Calculated properties

When trigonal Bi$_{2}$Sn$_{2}$Te$_{5}$ [P-3m1] is calculated with DFT-r2SCAN, the V/N is 34.7 A^3/atom.